{"compound": "cubic silicon", "space_group": "Fd-3m", "system": "under [100] uniaxial tensile stress", "method": "DFT-r2SCAN", "transverse strain (along [010], at 1% tensile strain) [%]": -0.3, "transverse strain (along [010], at 2.5% tensile strain) [%]": -0.6, "transverse strain (along [010], at 5% tensile strain) [%]": -1.2, "transverse strain (along [010], at 7.5% tensile strain) [%]": -1.7, "transverse strain (along [010], at 10% tensile strain) [%]": -2.1, "transverse strain (along [010], at 12.5% tensile strain) [%]": -2.5}
{"compound": "hexagonal titanium", "space_group": "P6₃/mmc", "system": "under [0001] uniaxial tensile stress", "method": "DFT-r2SCAN", "remark": "in r2SCAN the structure is unstable, or nearly so, even before it's strained", "transverse strain (perpendicular to the load and to [2-1-10], at 45% tensile strain) [%]": -8.0, "transverse strain (perpendicular to the load and to [2-1-10], at 47.5% tensile strain) [%]": -8.2, "transverse strain (perpendicular to the load and to [2-1-10], at 50% tensile strain) [%]": -8.2}
{"compound": "tetragonal tungsten disilicide", "space_group": "I4/mmm", "system": "C11b crystal stretched along [100] under a constant background P = −2 GPa, stress and strain given as increments from the hydrostatic state, all other stress increments relaxed to zero", "method": "DFT-r2SCAN", "transverse strain (along [010], at 1% tensile strain) [%]": -0.2, "transverse strain (along [010], at 2.5% tensile strain) [%]": -0.5, "transverse strain (along [010], at 5% tensile strain) [%]": -1.1, "transverse strain (along [010], at 7.5% tensile strain) [%]": -1.6, "transverse strain (along [010], at 10% tensile strain) [%]": -2.1, "transverse strain (along [010], at 12.5% tensile strain) [%]": -2.7}
{"compound": "cubic aluminum arsenide", "space_group": "F-43m", "system": "under [110] uniaxial tensile stress", "method": "DFT-r2SCAN", "transverse strain (along [001], at 28.1% tensile strain) [%]": -17.5, "transverse strain (along [001], at 28.7% tensile strain) [%]": -18.2, "transverse strain (along [001], at 29.4% tensile strain) [%]": -18.9, "transverse strain (along [001], at 30% tensile strain) [%]": -19.5, "transverse strain (along [001], at 31.2% tensile strain) [%]": -21.3}